monoclinic Na4MgGe2Se6 in C2, 300 K
functional: DFT (r2SCAN)
frequency below which phonons contribute 50% of κL in 100 nm grains: 42 cm^-1
frequency below which phonons contribute 90% of κL in 100 nm grains: 90 cm^-1

molybdenite (MoS2) in P63/mmc, electrons as charge carriers
functional: PBEsol on HSE06 bands + SOC
remark: The mobility isn't shown to be converged with the carriers' mesh of wavevectors
μ_drift (300 K): 140 cm² V⁻¹ s⁻¹
density-of-states-weighted mobility at 300 K: 720 cm² V⁻¹ s⁻¹
diffusivity at 300 K: 3.6 cm²/s
momentum relaxation time at 300 K: 52 fs
transport effective mass at 300 K: 0.65 mₑ
all-valley density-of-states mass m_DOS at 300 K: 3.0 mₑ